Within DFT (r2SCAN), iron mononitride (FeN) (space group No. 216) is found to have an electron effective mass of 0.97 m_e.
Within DFT (r2SCAN), Nb4MoMn5 (space group P4/mmm) is found to have a reflectance (450 nm) of 60 %, a reflectance (550 nm) of 59 %, a reflectance (633 nm) of 59 % and a reflectance (650 nm) of 59 %.
Within r2SCAN+rVV10, ordered CsIn0.5Al0.5Cl3 (space group No. 225) is found to have a volume of 29.9 Å³/atom.
Within r2SCAN+rVV10, KNa2TlI4 (space group P2/m) is found to have a hole mass (at 16° from the normal to the ab plane) of 0.61 m_e, a hole mass (along b) of 2.5 m_e and a hole mass (at 16° from a) of 5.1 m_e.
Sr8Cr3N8 (space group C2/m) was studied in DFT (r2SCAN), where its gap slope with pressure equals -16.7 meV/GPa, its calculated gap slope with log volume equals 1.02 eV, its calculated least direct gap slope with log volume equals 1.10 eV, its log moment slope with log volume equals 1.32 and its hydrostatic bulk modulus equals 61.4 GPa.
Within DFT (r2SCAN), Ir5Sc2Sb (space group No. 55) is found to have a mean interband ε2 from 800 to 2500 nm of 36.
Within r2SCAN shifted to the HSE06 gap, PbIrRbH6 (space group No. 156) is found to have a refractive index at long wavelengths of 2.19, an electronic permittivity of 4.78, a refractive index at 589 nm of 2.31, a birefringence at long wavelengths of 0.301, a birefringence at 589 nm of 0.370 and a Abbe number of 12.
VIrNiS4 (space group No. 74) was studied in DFT (r2SCAN), where its calculated band gap equals 0.00 eV.
CrCo2O5 (space group No. 15) was studied in r2SCAN+U, where its bulk over shear modulus equals 1.56, its longitudinal sound speed equals 8.31 km/s, its transverse sound speed equals 4.89 km/s, its mean sound speed equals 5.42 km/s, its Debye temperature equals 774 K and its minimum lattice thermal conductivity equals 2.3 W/(m K).
Within DFT (r2SCAN), AuAgTi2 (space group No. 99) is found to have a volume of 16.8 Å³/atom.
manganese(IV) sulfate (Mn(SO4)2) (space group No. 12) was studied in r2SCAN+U+rVV10, where its mean Bader basin volume (Mn) equals 7.2 Å³, its mean Bader basin volume (S) equals 3.6 Å³ and its mean Bader basin volume (O) equals 15.0 Å³.
Zn3CoSc2 (space group No. 166) was studied in DFT (r2SCAN), where its colour CIELAB (L*) equals 81, its colour CIELAB (a*) equals 2, its colour CIELAB (b*) equals 8 and its colour CIELAB (C*) equals 8.
Within r2SCAN + spin-orbit coupling, AuCoSr2N (space group No. 123) is found to have a magnetic anisotropy constant of 1.49 MJ/m³ and a magnetic anisotropy energy of 0.97 meV per magnetic atom.
Within DFT (r2SCAN), Al4CuNi15 (space group No. 123) is found to have a volume of 10.9 Å³/atom.
kagome Bi5Ti3Cs was studied in r2SCAN+rVV10, where its calculated band gap equals 0.00 eV.
Au2Sc3 (space group No. 127) was studied in DFT (r2SCAN), where its bulk modulus equals 99 GPa.
Within DFT (r2SCAN), Ga2Ir3W (space group No. 123) is found to have an electrons per atom (filled shells, Ga 4p) of 2.2 and a band centre from the Fermi level (filled shells, Ga 4p) of -5.33 eV.
Sn2Ga4In5 (space group No. 12) was studied in DFT (r2SCAN), where its electrons per atom (filled shells, Ga 4p) equals 1.9, its band centre from the Fermi level (filled shells, Ga 4p) equals -3.89 eV, its electrons per atom (filled shells, Sn 5s) equals 1.5, its band centre from the Fermi level (filled shells, Sn 5s) equals -6.83 eV, its electrons per atom (filled shells, Sn 5p) equals 2.3 and its band centre from the Fermi level (filled shells, Sn 5p) equals -3.07 eV.
Within DFT (r2SCAN), ZrUK2S4 (space group No. 10) is found to have a nearest neighbours (Zr–S) of 2.65 Å, a nearest neighbours (U–S) of 2.78 Å and a nearest neighbours (K–S) of 3.09 Å.
Cr4LaSe8 (space group No. 166) was studied in DFT (r2SCAN), where its magnetic moment equals 0.85 μB/atom.
CuRe2O8·4H2O (space group No. 2) was studied in r2SCAN+rVV10, where its site moments (Cu) equals 0.75 μB.
Sc2La2Ge2C (space group No. 139) was studied in DFT (r2SCAN), where its bulk modulus equals 74 GPa.
Within DFT (r2SCAN), Cu3Sr2P4 (space group No. 72) is found to have an elastic constant (C11) of 149 GPa, an elastic constant (C12) of 49.6 GPa, an elastic constant (C13) of 51.0 GPa, an elastic constant (C22) of 137 GPa, an elastic constant (C23) of 54.6 GPa and an elastic constant (C33) of 122 GPa.
Li4CoH6 (space group P4/mnc) was studied in DFT (r2SCAN), where its formation energy equals -0.37 eV/atom.
Rb6Zn2O5 (space group C2/m) was studied in DFT (r2SCAN), where its energy above hull equals 8 meV/atom, its cohesive energy equals 3.03 eV/atom and its density equals 4.15 g/cm³.
BiIn8Ca2 (space group No. 123) was studied in DFT (r2SCAN), where its mean Bader charge (Ca) equals 1.30 e, its mean Bader charge (In) equals -0.30 e and its mean Bader charge (Bi) equals -0.23 e.
Within r2SCAN+rVV10, CsGdZnTe3 (space group Cmcm) is found to have a calculated least direct gap slope with log volume of 0.89 eV, a log moment slope with log volume of 0.01 and a hydrostatic bulk modulus of 21.0 GPa.
GaMn5 (space group No. 65) was studied in DFT (r2SCAN), where its elastic constant (C44) equals 85.8 GPa, its elastic constant (C55) equals 63.5 GPa and its elastic constant (C66) equals 86.3 GPa.
Within DFT (r2SCAN), Sc4IrZnGa2 (space group R-3m) is found to have an absorption of a small sphere in water (400 to 700 nm) of 15 μm²/μm³ and an absorption of a small sphere in water (700 to 1350 nm) of 5.9 μm²/μm³.
Within DFT (r2SCAN), TaNb5W2 (space group I4/mmm) is found to have a width of hyperbolic range of 0.00 eV and a mean interband ε2 from 800 to 2500 nm of 20.
HfLi2I6 (space group No. 148) was studied in r2SCAN+rVV10, where its quadrupole coupling size (Hf) equals 96.1 MHz, its highest NQR line (Hf) equals 20.6 MHz, its field gradient Vzz (I) equals 20.1 ×10²¹ V/m², its field gradient's asymmetry (I) equals 0.04, its quadrupole coupling size (I) equals 334 MHz and its highest NQR line (I) equals 100 MHz.
Tl2Cu3FeTe4 (space group C222) was studied in r2SCAN+rVV10, where its energy above hull equals 2 meV/atom, its cohesive energy equals 3.39 eV/atom, its density equals 7.77 g/cm³ and its formation energy with spin-orbit coupling equals -0.150 eV/atom.